{"compound": "rhombohedral O₁₂PaY₆", "space_group": "R3̄, #148", "method": "r²SCAN", "net magnetic moment [μB/atom]": 0.05}
{"compound": "tetragonal BrCl₅Rb₂Tc", "space_group": "I4mm, #107", "method": "r²SCAN+rVV10", "net magnetic moment [μB/atom]": 0.00}
{"compound": "PuO2Cl2", "space_group": "Pnma", "method": "r²SCAN+U", "net magnetic moment [μB/atom]": 0.40}
{"compound": "triclinic FeRhSb₄", "space_group": "P1̄, #2", "method": "r²SCAN", "net magnetic moment [μB/atom]": 0.00}
{"compound": "monoclinic O₄TiW", "space_group": "P2/m, #10", "method": "r²SCAN+U", "net magnetic moment [μB/atom]": 0.00}
{"compound": "K2TaI2Br4", "space_group": "P-1", "method": "r²SCAN+rVV10", "net magnetic moment [μB/atom]": 0.00}
{"compound": "HfTi3Zn4", "space_group": "P4/mmm", "method": "r²SCAN", "net magnetic moment [μB/atom]": 0.00}
{"compound": "monoclinic Li₄MnO₆Ti", "space_group": "C2, #5", "method": "r²SCAN+U", "net magnetic moment [μB/atom]": 0.25}
{"compound": "orthorhombic AlMn₂Y", "space_group": "Pmc2₁, #26", "method": "r²SCAN", "net magnetic moment [μB/atom]": 0.00}
{"compound": "triclinic C₂₂H₂₄Cl₄Cu₂N₆S₂", "space_group": "P1̄, #2", "method": "r²SCAN+rVV10", "net magnetic moment [μB/atom]": 0.00}
{"compound": "trigonal Cl₆MgNaNp", "space_group": "P3̄1c, #163", "method": "r²SCAN+rVV10", "net magnetic moment [μB/atom]": 0.44}
{"compound": "RaUAs2", "space_group": "R-3m", "method": "r²SCAN+rVV10", "net magnetic moment [μB/atom]": 0.50}
{"compound": "monoclinic Ba₂PuS₆Sc", "space_group": "P2₁/c, #14", "method": "r²SCAN+rVV10", "net magnetic moment [μB/atom]": 0.00}
{"compound": "triclinic MnO₈Os₂", "space_group": "P1̄, #2", "method": "r²SCAN+rVV10", "net magnetic moment [μB/atom]": 0.00}
{"compound": "monoclinic LiMoO₂", "space_group": "C2/m, #12", "method": "r²SCAN+U", "net magnetic moment [μB/atom]": 0.00}
{"compound": "Rb2UF6", "space_group": "Immm", "method": "r²SCAN+U", "net magnetic moment [μB/atom]": 0.22}
{"compound": "monoclinic Al₃Y₃Zn", "space_group": "C2/m, #12", "method": "r²SCAN", "net magnetic moment [μB/atom]": 0.10}
{"compound": "Cu3(TeO3)2Br2", "space_group": "C2/m", "method": "r²SCAN+U+rVV10", "net magnetic moment [μB/atom]": 0.00}
{"compound": "rhombohedral Fe₇Hf₃Mn₂", "space_group": "R3̄m, #166", "method": "r²SCAN", "net magnetic moment [μB/atom]": 0.00}
{"compound": "orthorhombic CrIn₂O₈W", "space_group": "Cmmm, #65", "method": "r²SCAN+U", "net magnetic moment [μB/atom]": 0.00}
{"compound": "orthorhombic BaCeCuTe₃", "space_group": "Cmcm, #63", "method": "r²SCAN+rVV10", "net magnetic moment [μB/atom]": 0.00}
{"compound": "monoclinic NbTa₄V", "space_group": "C2/m, #12", "method": "r²SCAN", "net magnetic moment [μB/atom]": 0.00}
{"compound": "tetragonal FeHfPt₂", "space_group": "I4/mmm, #139", "method": "r²SCAN", "net magnetic moment [μB/atom]": 0.71}
{"compound": "trigonal Co₃GaTi₂", "space_group": "P3̄m1, #164", "method": "r²SCAN", "net magnetic moment [μB/atom]": 0.33}
{"compound": "trigonal AmI₈Sn₃", "space_group": "P3m1, #156", "method": "r²SCAN+rVV10", "net magnetic moment [μB/atom]": 0.58}
{"compound": "orthorhombic CoSiZr₂", "space_group": "Pmc2₁, #26", "method": "r²SCAN", "net magnetic moment [μB/atom]": 0.00}
{"compound": "monoclinic Cu₃O₁₄P₄", "space_group": "P2₁/c, #14", "method": "r²SCAN", "net magnetic moment [μB/atom]": 0.05}
{"compound": "hexagonal Cr₃S₄", "space_group": "P6₃/m, #176", "method": "r²SCAN", "net magnetic moment [μB/atom]": 0.00}
{"compound": "NiPd4Au", "space_group": "Pmmm", "method": "r²SCAN", "net magnetic moment [μB/atom]": 0.33}
{"compound": "cubic potassium hexachlororhenate", "method": "r²SCAN+rVV10", "net magnetic moment [μB/atom]": 0.00}
{"compound": "trigonal Cl₆InPuSr", "space_group": "P3̄1c, #163", "method": "r²SCAN+U", "net magnetic moment [μB/atom]": 0.56}
{"compound": "orthorhombic CuNi₁₄Pt", "space_group": "Amm2, #38", "method": "r²SCAN", "net magnetic moment [μB/atom]": 0.64}